Calculated properties

BiC₂Lu₃ in P6₃/mmc
functional: r²SCAN
crystallographic density Dx: 10.86 g/cm^3
energy above the convex hull of competing phases: 21 meV/atom
energy of cohesion: 5.70 eV atom⁻¹
density of states at the Fermi level: 0.63 per eV per atom

Co₆Gd₁₂Pb in Im3̄
functional: r²SCAN
crystallographic density Dx: 8.56 g/cm^3
energy above the convex hull of competing phases: 8 meV/atom
energy of cohesion: 4.33 eV atom⁻¹
density of states at the Fermi level: 0.44 per eV per atom

Y2MnFeO6 in P21/c
functional: r²SCAN
crystallographic density Dx: 5.71 g/cm^3
energy above the convex hull of competing phases: 14 meV/atom
energy of cohesion: 6.23 eV atom⁻¹

ZrAsTe in Immm
functional: r2SCAN+rVV10
crystallographic density Dx: 7.15 g/cm^3
energy of cohesion: 4.88 eV atom⁻¹
density of states at the Fermi level: 0.09 per eV per atom

Ag₂Al₃La in P6/mmm
functional: r²SCAN
crystallographic density Dx: 6.07 g/cm^3
energy above the convex hull of competing phases: -14 meV/atom
energy of cohesion: 3.82 eV atom⁻¹
density of states at the Fermi level: 0.29 per eV per atom

spinel magnesium thioaluminate
functional: r²SCAN
crystallographic density Dx: 2.60 g/cm^3
energy above the convex hull of competing phases: 19 meV/atom
energy of cohesion: 4.34 eV atom⁻¹

Lu₃Th in P6₃/mmc
functional: r²SCAN
crystallographic density Dx: 10.39 g/cm^3
energy above the convex hull of competing phases: 47 meV/atom
energy of cohesion: 4.69 eV atom⁻¹
density of states at the Fermi level: 1.12 per eV per atom

MoPt₂Si₃ in Pmc2₁
functional: r²SCAN
crystallographic density Dx: 10.73 g/cm^3
energy above the convex hull of competing phases: -13 meV/atom
energy of cohesion: 5.81 eV atom⁻¹
density of states at the Fermi level: 0.18 per eV per atom